DFT results

formula & space group & method & formation energy from the elements [eV atom⁻¹] \\
\hline
OsBe2B2 & Pa-3 & PBE & 0.27 \\
Rb2Co3O2(SO4)2 & C2/m & r2SCAN & -1.48 \\